DFT results

| Crystal | Symmetry | Case | Functional | Remark | Result | lab value |
|---|---|---|---|---|---|---|
| Ruddlesden-Popper strontium orthotitanate | - | - | r2SCAN+rVV10 | - | D_calc 5.06 g cm⁻³; decomposition energy ΔE_d (compound minus competing phases) -10 meV atom⁻¹; cohesive energy 6.30 eV per atom | density 4.7 g/cm³ |
| MgB2O4 | C2/c | temperature: 300, mass of: Mg, mass: 50.9 | Boltzmann equation in PET-MAD, on a structure that the potential relaxed and DFT didn't, with Mg's mass set to 50.9 | - | average κ_L at 300 K (MLIP, BTE, one element's mass modified) 12.73 W/(m K); lattice thermal conductivity along the most conductive direction at 300 K from the Boltzmann transport equation (machine-learned potential, atomic mass of one element changed) 17.87 W/(m K); lattice thermal conductivity along the least conductive direction at 300 K (BTE, machine-learned potential, atomic mass of one element changed) 7.76 W/(m K); κ_L,max/κ_L,min at 300 K with the mass of one element altered (MLIP, BTE) 2.30; isotopically pure κ_lat at 300 K (orientational average, phonon BTE, machine-learned force field, mass substitution on one element) 13.19 W/(m K); average fractional linewidth Γ/ω at T = 300 K from the ML-potential phonon BTE with a fictitious mass for one atomic species 1.12 % | - |
| 2H-cadmium iodide (01-11) | P-3m1, #164 | - | r2SCAN+rVV10 | - | surface energy 0.22 J m⁻² | - |
| CaRu2O6 | P-31m, #162 | - | r2SCAN+DMFT at 600 K with no U on the anions | as a metal, which may be false | ratio of DMFT to DFT optical spectral weight up to 0.5 eV 113 %; DMFT luminous transmittance of a 10 nm thick film 75.1 %; solar absorptance α_s of the smooth metallic surface (DMFT) 66 %; α(633 nm) from DMFT 8.1 per μm; reflectance at a wavelength of 633 nm from dynamical mean-field theory 12 %; E_g from paramagnetic DMFT optics 0.0 eV | - |
| NaAc3Se4 | Pm-3m, #221 | - | the bands' velocities (r2SCAN, with PBEsol's spin-orbit correction) | - | plasma energy ħω_p (r2SCAN) 4.11 eV | - |
| BeCdSi2P4 | I-4, #82 | - | strained cells' levels (r2SCAN, without spin-orbit coupling) | - | DP constant for holes 2.4 eV | - |
| LaNiSi2 (110) | Cmcm, #63 | spin-unpolarized | GGA-PBEsol | - | work function 2.87 eV | - |
| Ga2TeSe2 (110) | I4_1md, #109 | - | r²SCAN | may be polar | surface energy 0.58 J m⁻² | - |
| MgZn2BeO4 | Pmn2_1, #31 | - | r²SCAN | - | ΔE_f -2.25 eV per atom | - |
| InSbO4 | P21/c | - | r²SCAN | - | κ_L along the highest-κ direction at 300 K (r2SCAN, BTE) 26.03 W/(m K) | - |
| Ba2SrTi2O7 | I4/mmm | - | HSE | - | mean atomic volume 13.8 A^3/atom | - |
| La2(CN2)3 | C2/m | - | r²SCAN | - | lattice thermal conductivity along the a axis at 300 K from the Boltzmann transport equation with r2SCAN 3.37 W/(m K); b-axis κ_l at T = 300 K obtained by solving the BTE with the r²SCAN functional 4.37 W/(m K); lattice contribution to the c-axis thermal conductivity at 300 K from Boltzmann transport theory at the r2SCAN level 7.41 W/(m K); phonon mean free path at 50% cumulative lattice thermal conductivity at 300 K (BTE, r2SCAN) 29.9 nm; isotopically pure average lattice thermal conductivity at 300 K (r2SCAN, BTE) 5.08 W/(m K); proportion of heat-carrying phonon scattering due to four-phonon interactions in an r2SCAN BTE calculation at 300 K 20.8 % | - |